Calculated properties

Task: estimate the r2SCAN result for Tc on Al's site in wurtzite AlN (P63mc) (net spin 5 μB at charge -1 and 4 μB at charge -2).
Answer: offset ΔQ of the potential energy curve minima for charge states -1 and -2 3.16 amu^½ Å and largest single-atom relaxation between charge states -1 and -2 0.29 Å

Q: What does DD-r2SCAN give for the C–C complex (C$_{Si}$–C$_{Si}$) in beta-Si$_3$N$_4$ (P6$_3$/m, #176) (net spin 1 μB at charge -1 and 0 μB at charge -2, in a metastable form at charge -1) (remark: one charge is never the lowest (negative U))?
A: The offset ΔQ of the potential energy curve minima for charge states -1 and -2 is 1.00 amu^½ Å and the largest single-atom relaxation between charge states -1 and -2 is 0.10 Å.

Q: What does r2SCAN give for Zn on Si's site next to interstitial Cu in diamond cubic Si (Fd-3m) (net spin 2 μB at charge +1 and 1 μB at charge 0) (remark: the spin is unsure; one charge would lose its carrier to a band; depends on the cell's size)?
A: The offset ΔQ of the potential energy curve minima for charge states +1 and 0 is 0.84 amu^½ Å and the largest single-atom relaxation between charge states +1 and 0 is 0.06 Å.

Task: estimate the DD-r2SCAN result for Sr on Hf's site next to a vacancy of O in monoclinic HfO2 (P21/c) (on the O site with 3 Hf neighbours at a mean 2.08 Å, net spin 1 μB at charge -1 and 0 μB at charge -2).
Answer: offset ΔQ of the potential energy curve minima for charge states -1 and -2 2.99 amu^½ Å and largest single-atom relaxation between charge states -1 and -2 0.17 Å

Task: estimate the HISS result for the C–vacancy complex (C$_{Al}$–V$_{O}$) in sapphire (Al$_2$O$_3$) (net spin 2 μB at charge -1 and 1 μB at charge -2) (remark: the same atoms are lower as another defect; it has rearranged away from the named sites).
Answer: offset ΔQ of the potential energy curve minima for charge states -1 and -2 1.55 amu^½ Å and largest single-atom relaxation between charge states -1 and -2 0.25 Å

Q: What does r2SCAN give for the O–Sc complex (O$_{C}$–Sc$_{Si}$) in 4H-SiC (P6$_3$mc, #186) (on the hexagonal site of C and the quasi-cubic site of Si, net spin 0 μB at charge +1 and 1 μB at charge 0)?
A: The offset ΔQ of the potential energy curve minima for charge states +1 and 0 is 2.70 amu^½ Å and the largest single-atom relaxation between charge states +1 and 0 is 0.49 Å.

Task: estimate the HISS result for a B interstitial defect (B$_{i}$) in alpha-quartz SiO$_2$ (P3$_2$21, #154) (net spin 1 μB at charge +2 and 0 μB at charge +1, in a metastable form at charge +1) (remark: one charge is never the lowest (negative U)).
Answer: offset ΔQ of the potential energy curve minima for charge states +2 and +1 7.04 amu^½ Å and largest single-atom relaxation between charge states +2 and +1 0.74 Å

Task: estimate the HSE06 result for H interstitial close to the Si(001)/HfSiO$_4$ interface (0.1 Å into the Si from interface 2, the lower (001) face of Si against HfSiO4, bonded to 1 O at charge +1, bonded to 1 Si at charge -1) (remark: one site in one model; its rebonding leaves an atom further out short of a bond; this method missed its lab check; includes rebonding).
Answer: total mass-weighted displacement, +1/-1 7.8 amu^½ Å

Q: What does HSE06 give for an oxygen divacancy (V$_{O}$–V$_{O}$) in HfZrO$_4$ (Pc, #7) (on the O site with 2 Hf + 2 Zr neighbours at a mean 2.19 Å and the O site with 2 Hf + 2 Zr neighbours at a mean 2.19 Å, net spin 0 μB at charge 0 and 1 μB at charge -1, in a metastable form at charge 0) (remark: one charge is never the lowest (negative U))?
A: The offset ΔQ of the potential energy curve minima for charge states 0 and -1 is 1.93 amu^½ Å and the largest single-atom relaxation between charge states 0 and -1 is 0.11 Å.

Q: What does DD-r2SCAN give for Cd substituting for Ti (Cd$_{Ti}$) in tetragonal SrTiO$_3$ (I4/mcm, #140) (net spin 1 μB at charge -1 and 0 μB at charge -2) (remark: one charge is never the lowest (negative U); depends on the cell's size; may include a distortion of the host itself)?
A: The offset ΔQ of the potential energy curve minima for charge states -1 and -2 is 4.51 amu^½ Å and the largest single-atom relaxation between charge states -1 and -2 is 0.30 Å.

Task: estimate the DD-r2SCAN result for Sb substituting for Zr (Sb$_{Zr}$) in monoclinic ZrO$_2$ (P2$_1$/c, #14) (net spin 1 μB at charge 0 and 0 μB at charge -1) (remark: one charge is never the lowest (negative U)).
Answer: offset ΔQ of the potential energy curve minima for charge states 0 and -1 2.39 amu^½ Å and largest single-atom relaxation between charge states 0 and -1 0.20 Å

Q: What does DD-r2SCAN give for the Li–Mg complex (Li$_{Ga}$–Mg$_{Ga}$) in wurtzite GaN (net spin 2 μB at charge -1 and 1 μB at charge -2) (remark: the pair isn't bound at some charges)?
A: The offset ΔQ of the potential energy curve minima for charge states -1 and -2 is 1.86 amu^½ Å and the largest single-atom relaxation between charge states -1 and -2 is 0.17 Å.